Simulation summary

manganese sulfide(001) surface [Fm-3m, cubic], slab thickness = 12.4 Å by DFT-LDA (remark: not the ground state) → work function 4.34 eV
Si4GeC3 [P-43m, cubic], neutral Ge vacancy (VGe), 32-atom host supercell, chemical potentials taken from the elemental phases by revPBE (remark: doubtful: it includes the strain energy of another functional's geometry) → formation energy 0.37 eV
In2AlSb3(100) surface [I-4m2, tetragonal], slab thickness = 6.8 Å by DFT (PBEsol) → surface energy 0.52 J/m²
hcp Cd [P63/mmc], (10-10) surface, 10.2 Å film by DFT (PBEsol) → mean distance to the nearest neighbour 2.933 Å, distance between the film's outermost nuclei 8.144 Å, shortest distance between two atoms 2.933 Å
TiMo2 [Fmmm, orthorhombic], Zr-for-Ti substitution (ZrTi), 8.33% Zr-doped by AM05 → density of states within about 0.4 eV of the Fermi level 0.956 states/eV per atom
TiVO4 [P-421m], (100) surface, 9.1 Å film by WC (remark: doubtful) → density of states within about 0.2 eV of the Fermi level 0.211 states/eV per atom, spin polarisation near the Fermi level 99.07 %
KInTe2 [I4/mcm] by mBJ → mean electron effective mass 0.35 electron masses
rock-salt SrO [Fm-3m] by DFT-LDA → lattice constant a 5.079 Å, density 5.253 g/cm³, mean distance to the nearest neighbour 2.540 Å, shortest distance between two atoms 2.540 Å [expt.: a = 5.14 Å (rock salt, 298 K), density = 4.99 g/cm³ (rock salt, 300 K, X-ray density)]
TaSnSe4 [P-3m1, trigonal], I-for-Se substitution (ISe) (next to 3 Sn), site fraction 1/16 by PBE+D3(BJ) → density of states within about 0.4 eV of the Fermi level 0.428 states/eV per atom
hexagonal diamond Sn [P63/mmc], (0001) surface, 11.4 Å film, hydrogen-capped by r2SCAN meta-GGA → electron affinity 4.41 eV
MgO [P42/mnm], (100) surface, 13.9 Å film by PBEsol+D3(BJ) → ionization potential 5.55 eV [expt.: MgO (rock-salt, Fm-3m): ionisation energy = 6.7 eV ((100) face)]
epsilon-FeSi-type nickel monosilicide(001) surface, slab thickness = 6.7 Å by r2SCAN meta-GGA → mean distance to the nearest neighbour 2.297 Å, distance between the film's outermost nuclei 5.291 Å, shortest distance between two atoms 2.266 Å